DFT results

ZrB2 [P6/mmm], O migration by the interstitial mechanism, in the fastest direction, within the (001) plane
functional: PBEsol + harmonic transition-state theory on rescaled r2SCAN geometries and vibrations
remark: not checked against measurements
log10 of the diffusivity in m²/s (100 °C): -20.1
log10 of the diffusivity in m²/s (400 °C): -14.1
log10 of the diffusivity in m²/s (800 °C): -11.3
activation energy of diffusion (Arrhenius slope at 400 °C): 1.01 eV
log10 of the diffusion prefactor D0 in m²/s (400 °C): -6.5

Ta2AlC [P63/mmc], Cl migration by the interstitial mechanism, in the fastest direction, within the (001) plane
functional: r2SCAN + harmonic transition-state theory
remark: not checked against measurements
log10 of the diffusivity in m²/s (100 °C): -38.7
log10 of the diffusivity in m²/s (400 °C): -24.1
log10 of the diffusivity in m²/s (800 °C): -17.3
activation energy of diffusion (Arrhenius slope at 400 °C): 2.43 eV
log10 of the diffusion prefactor D0 in m²/s (400 °C): -5.9

niobium disilicide (NbSi$_{2}$) [P6$_{2}$22], migration of the P interstitial, kick-out path with P replacing lattice Si, fastest axis [001]
functional: RPBE + harmonic transition-state theory on rescaled r2SCAN geometries and vibrations
remark: not checked against measurements; one saddle of the network is mostly a move of host atoms, with an assumed prefactor; most of the impurity would be trapped at vacancies, so a measured diffusivity would be lower
log10 of the diffusivity in m²/s (100 °C): -15.2
log10 of the diffusivity in m²/s (400 °C): -11.3
log10 of the diffusivity in m²/s (800 °C): -9.5
activation energy of diffusion (Arrhenius slope at 400 °C): 0.64 eV
log10 of the diffusion prefactor D0 in m²/s (400 °C): -6.5

Ti2CN [I41/amd], B migration by the interstitial mechanism, in the fastest direction, within the (001) plane
functional: r2SCAN + harmonic transition-state theory
remark: not checked against measurements; most of the impurity would be trapped at vacancies, so a measured diffusivity would be lower
log10 of the diffusivity in m²/s (100 °C): -21.9
log10 of the diffusivity in m²/s (400 °C): -15.2
log10 of the diffusivity in m²/s (800 °C): -12.0
activation energy of diffusion (Arrhenius slope at 400 °C): 1.12 eV
log10 of the diffusion prefactor D0 in m²/s (400 °C): -6.8

tantalum(III) nitride (TaN) [P$\bar{6}$m2], migration of the P interstitial, P on the N site with that atom kicked out in the ground state, along the fastest diffusion direction, in the (001) plane
functional: RPBE + harmonic transition-state theory on rescaled r2SCAN geometries and vibrations
remark: not checked against measurements; the small cell strains the interstitial, raising its energy; the small cell strains the saddle, raising its energy; a lower path may have been missed; most of the impurity would be trapped at vacancies, so a measured diffusivity would be lower
log10 of the diffusivity in m²/s (100 °C): -55.0
log10 of the diffusivity in m²/s (400 °C): -33.3
log10 of the diffusivity in m²/s (800 °C): -23.4
activation energy of diffusion (Arrhenius slope at 400 °C): 3.58 eV
log10 of the diffusion prefactor D0 in m²/s (400 °C): -6.5

TiAlN$_{2}$ [I4$_{1}$/amd], migration of the S interstitial, S on the N site with that N atom displaced, slowest direction, along [001]
functional: r2SCAN + harmonic transition-state theory
remark: not checked against measurements; the small cell strains the interstitial, raising its energy; the small cell strains the saddle, raising its energy; one saddle of the network is mostly a move of host atoms, with an assumed prefactor; a lower path may have been missed; most of the impurity would be trapped at vacancies, so a measured diffusivity would be lower
log10 of the diffusivity in m²/s (100 °C): -57.7
log10 of the diffusivity in m²/s (400 °C): -34.8
log10 of the diffusivity in m²/s (800 °C): -24.3
activation energy of diffusion (Arrhenius slope at 400 °C): 3.79 eV
log10 of the diffusion prefactor D0 in m²/s (400 °C): -6.4

iridium(IV) oxide (IrO$_{2}$) [P4$_{2}$/mnm], migration of the Cl interstitial, Cl replacing O at rest, the O atom expelled, slowest in-plane direction of (001)
functional: RPBE + harmonic transition-state theory on rescaled r2SCAN geometries and vibrations
remark: not checked against measurements; one saddle of the network is mostly a move of host atoms, with an assumed prefactor; an unconverged hop may be higher; a lower path may have been missed; most of the impurity would be trapped at vacancies, so a measured diffusivity would be lower; reaching this path from the most stable site may cost more
log10 of the diffusivity in m²/s (100 °C): -22.1
log10 of the diffusivity in m²/s (400 °C): -15.8
log10 of the diffusivity in m²/s (800 °C): -13.0
activation energy of diffusion (Arrhenius slope at 400 °C): 1.03 eV
log10 of the diffusion prefactor D0 in m²/s (400 °C): -8.1

VSi2 [P6222], B migration by the interstitial mechanism, in the slowest direction, within the (001) plane
functional: PBEsol + harmonic transition-state theory on rescaled r2SCAN geometries and vibrations
remark: not checked against measurements; most of the impurity would be trapped at vacancies, so a measured diffusivity would be lower; reaching this path from the most stable site may cost more
log10 of the diffusivity in m²/s (100 °C): -36.9
log10 of the diffusivity in m²/s (400 °C): -23.1
log10 of the diffusivity in m²/s (800 °C): -16.7
activation energy of diffusion (Arrhenius slope at 400 °C): 2.30 eV
log10 of the diffusion prefactor D0 in m²/s (400 °C): -5.9

excess nitrogen atom in a-W$_{2}$C, avg. over cells, w/o tunneling
functional: PBEsol + harmonic transition-state theory on rescaled r2SCAN geometries and vibrations
remark: not checked against measurements; a most stable site has a host atom moved to another place, and a lower one may have been missed; the chain of hops may not join up in DFT; for H in metallic glasses such barriers are mostly above the measured ones; a learned potential made the glass; may be off by several orders of magnitude
log10 of the diffusivity in m²/s (25 °C): -48.9
log10 of the diffusivity in m²/s (100 °C): -40.4
log10 of the diffusivity in m²/s (400 °C): -25.2

an extra C atom in amorphous W36Si14N50, mean over cells, no tunneling
functional: r2SCAN + harmonic transition-state theory
remark: not checked against measurements; a cell of the glass isn't fully settled; the settled glass's own saddles weren't calculated, which makes the barrier unsure; a most stable site has a host atom moved to another place, and a lower one may have been missed; the glass itself settled at a site, which makes this unsure; the glass itself settled at a saddle, which makes this unsure; leaves out a cell with no converged saddle; for H in metallic glasses such barriers are mostly above the measured ones; a learned potential made the glass; may be off by several orders of magnitude
log10 of the diffusivity in m²/s (25 °C): -67.3
log10 of the diffusivity in m²/s (100 °C): -55.1
log10 of the diffusivity in m²/s (400 °C): -33.5

zirconium (Zr) [P6$_{3}$/mmc], migration of the B interstitial, in the (001) plane, along the fastest axis
functional: RPBE + harmonic transition-state theory on rescaled r2SCAN geometries and vibrations
remark: the same calculation in r2SCAN missed its lab check on diffusivities
log10 of the diffusivity in m²/s (100 °C): -25.3
log10 of the diffusivity in m²/s (400 °C): -16.5
log10 of the diffusivity in m²/s (800 °C): -12.5
activation energy of diffusion (Arrhenius slope at 400 °C): 1.46 eV
log10 of the diffusion prefactor D0 in m²/s (400 °C): -5.6

zirconium disilicide (ZrSi$_{2}$) [Cmcm], migration of the B interstitial, B on the Si site with that Si atom displaced, slowest direction, along [010]
functional: r2SCAN+rVV10 + harmonic transition-state theory on rescaled r2SCAN geometries and vibrations
remark: not checked against measurements; one saddle of the network is mostly a move of host atoms, with an assumed prefactor; an unconverged hop may be higher; most of the impurity would be trapped at vacancies, so a measured diffusivity would be lower
log10 of the diffusivity in m²/s (100 °C): -23.2
log10 of the diffusivity in m²/s (400 °C): -15.6
log10 of the diffusivity in m²/s (800 °C): -12.1
activation energy of diffusion (Arrhenius slope at 400 °C): 1.26 eV
log10 of the diffusion prefactor D0 in m²/s (400 °C): -6.2

Pd [Fm-3m], F migration by the interstitial mechanism
functional: RPBE + harmonic transition-state theory on rescaled r2SCAN geometries and vibrations
remark: not checked against measurements; run without spin, though r2SCAN would give the crystal moments; most of the impurity would be trapped at vacancies, so a measured diffusivity would be lower
log10 of the diffusivity in m²/s (100 °C): -9.0
log10 of the diffusivity in m²/s (400 °C): -7.7
log10 of the diffusivity in m²/s (800 °C): -7.1
activation energy of diffusion (Arrhenius slope at 400 °C): 0.22 eV
log10 of the diffusion prefactor D0 in m²/s (400 °C): -6.1

gold (Au) [Fm$\bar{3}$m], migration of the C interstitial
functional: r2SCAN+rVV10 + harmonic transition-state theory on rescaled r2SCAN geometries and vibrations
remark: the same calculation in r2SCAN missed its lab check on diffusivities
log10 of the diffusivity in m²/s (100 °C): -13.7
log10 of the diffusivity in m²/s (400 °C): -10.4
log10 of the diffusivity in m²/s (800 °C): -8.8
activation energy of diffusion (Arrhenius slope at 400 °C): 0.56 eV
log10 of the diffusion prefactor D0 in m²/s (400 °C): -6.2

an extra He atom in amorphous W2N, mean over cells, no tunneling
functional: PBEsol + harmonic transition-state theory on rescaled r2SCAN geometries and vibrations
remark: not checked against measurements; leaves out a cell with no converged saddle; for H in metallic glasses such barriers are mostly above the measured ones; a learned potential made the glass; may be off by several orders of magnitude
log10 of the diffusivity in m²/s (25 °C): -59.9
log10 of the diffusivity in m²/s (100 °C): -49.2
log10 of the diffusivity in m²/s (400 °C): -30.2

excess oxygen atom in a-Ni$_{60}$Nb$_{40}$, avg. over cells, w/o tunneling
functional: PBEsol + harmonic transition-state theory on rescaled r2SCAN geometries and vibrations
remark: not checked against measurements; an unconverged hop may be higher; a most stable site has a host atom moved to another place, and a lower one may have been missed; for H in metallic glasses such barriers are mostly above the measured ones; a learned potential made the glass; may be off by several orders of magnitude
log10 of the diffusivity in m²/s (25 °C): -35.8
log10 of the diffusivity in m²/s (100 °C): -30.0
log10 of the diffusivity in m²/s (400 °C): -19.6

titanium (Ti) [P6$_{3}$/mmc], migration of the P interstitial, in the (001) plane, along the fastest axis
functional: PBEsol + harmonic transition-state theory on rescaled r2SCAN geometries and vibrations
remark: not checked against measurements; most of the impurity would be trapped at vacancies, so a measured diffusivity would be lower; reaching this path from the most stable site may cost more
log10 of the diffusivity in m²/s (100 °C): -12.0
log10 of the diffusivity in m²/s (400 °C): -9.2
log10 of the diffusivity in m²/s (800 °C): -7.9
activation energy of diffusion (Arrhenius slope at 400 °C): 0.48 eV
log10 of the diffusion prefactor D0 in m²/s (400 °C): -5.6

tungsten silicide (WSi$_{2}$) [I4/mmm], migration of the P interstitial, P kicks out Si and occupies its site en route, direction of slowest transport, parallel to the (001) plane
functional: PBEsol + harmonic transition-state theory on rescaled r2SCAN geometries and vibrations
remark: not checked against measurements; most of the impurity would be trapped at vacancies, so a measured diffusivity would be lower; reaching this path from the most stable site may cost more
log10 of the diffusivity in m²/s (100 °C): -24.1
log10 of the diffusivity in m²/s (400 °C): -16.4
log10 of the diffusivity in m²/s (800 °C): -12.7
activation energy of diffusion (Arrhenius slope at 400 °C): 1.29 eV
log10 of the diffusion prefactor D0 in m²/s (400 °C): -6.7

PtAl2 [Fm-3m], F migration by the interstitial mechanism
functional: r2SCAN+rVV10 + harmonic transition-state theory on rescaled r2SCAN geometries and vibrations
remark: not checked against measurements; the lowest interstitial has a host atom off its site, which may take a high barrier to reach; in the undisturbed crystal it would dissolve less, bind to vacancies more strongly and perhaps move faster; an unconverged hop may be higher; reaching this path from the most stable site may cost more
log10 of the diffusivity in m²/s (100 °C): -18.9
log10 of the diffusivity in m²/s (400 °C): -13.8
log10 of the diffusivity in m²/s (800 °C): -11.4
activation energy of diffusion (Arrhenius slope at 400 °C): 0.85 eV

ditantalum carbide (Ta$_{2}$C) [P$\bar{3}$m1], migration of the B interstitial, along [001], the slowest diffusion direction
functional: r2SCAN + harmonic transition-state theory
remark: not checked against measurements; one saddle of the network is mostly a move of host atoms, with an assumed prefactor; a lower path may have been missed
log10 of the diffusivity in m²/s (100 °C): -57.2
log10 of the diffusivity in m²/s (400 °C): -34.5
log10 of the diffusivity in m²/s (800 °C): -24.0
activation energy of diffusion (Arrhenius slope at 400 °C): 3.77 eV
log10 of the diffusion prefactor D0 in m²/s (400 °C): -6.3

an extra N atom in amorphous TaC, mean over cells, no tunneling
functional: RPBE + harmonic transition-state theory on rescaled r2SCAN geometries and vibrations
remark: not checked against measurements; the glass itself settled at a site, which makes this unsure; a cell of the glass isn't fully settled; the settled glass's own saddles weren't calculated, which makes the barrier unsure; a most stable site has a host atom moved to another place, and a lower one may have been missed; the chain of hops may not join up in DFT; a site's energy may be too low, if the glass itself settled; an unconverged hop may be higher; for H in metallic glasses such barriers are mostly above the measured ones; a learned potential made the glass; may be off by several orders of magnitude
log10 of the diffusivity in m²/s (25 °C): -65.9
log10 of the diffusivity in m²/s (100 °C): -54.0
log10 of the diffusivity in m²/s (400 °C): -33.0

Ru$_{2}$Al$_{3}$ [I4/mmm], migration of the C interstitial, slowest axis, ∥ (001) plane
functional: r2SCAN + harmonic transition-state theory
remark: not checked against measurements
log10 of the diffusivity in m²/s (100 °C): -32.2
log10 of the diffusivity in m²/s (400 °C): -20.6
log10 of the diffusivity in m²/s (800 °C): -15.1
activation energy of diffusion (Arrhenius slope at 400 °C): 1.94 eV
log10 of the diffusion prefactor D0 in m²/s (400 °C): -6.0